Calculations on Mg diffusion along the Σ5 (310)[001] symmetric tilt grain boundary in fcc Al with RPBE (remark: the same calculation in r2SCAN missed its lab check) yield a ΔE_sub of Mg relative to the most stable Mg state there of 0.00 eV, an energy difference between the substitutional Mg–vacancy pair on Al sites and the most stable state of Mg there of 0.54 eV and a ΔE of the Mg interstitial or interstitialcy vs. the most stable Mg configuration there of 0.36 eV.